Simulation summary

[RPBE-D3(0) on r2SCAN+rVV10 geometries] one H2 molecule on free-standing graphene with a six-atom hole (one ring) (remark: r2SCAN+rVV10 missed its lab check on the few such cases measured; one such state, which may not be the lowest): energy relative to the free gas (dissociated and chemisorbed) = -5.19 eV